{"formula": "Pd2CsTe3", "sg": "P-3m1", "xc": "r²SCAN", "net spin moment [μB per atom]": 0.0}
{"formula": "Chevrel phase Mo6InS8(10-11)", "xc": "r²SCAN", "surface energy γ [J/m²]": 0.4}